{"formula": "rhombohedral antimony(III) telluride", "case": "arsenic interstitial (As_i)", "xc": "DD-RSH-CAM", "closest arsenic–tellurium distance, charge state +3 [Å]": 2.85}